{"compound": "clean Ir(111)", "system": "ordered monolayer of the sulfonic acid C4H10O3S (R-SO3H → RSO3* + ½ H2, R = butyl), packing density 4.49 molecules/nm², 2 per supercell", "method": "optB88-vdW on rev-vdW-DF2 geometries", "remark": "not checked against measurements; noisy by about 0.05 eV", "bare-substrate work function [eV]": 5.77}
{"compound": "clean Al(111)", "system": "ordered monolayer of the phosphonic acid C11H25O3P (R-PO(OH)2 → RPO3H* + ½ H2, R = undecyl), packing density 4.84 molecules/nm², 1 per supercell", "method": "r2SCAN+rVV10 on rev-vdW-DF2 geometries", "remark": "not checked against measurements", "bare-substrate work function [eV]": 4.21}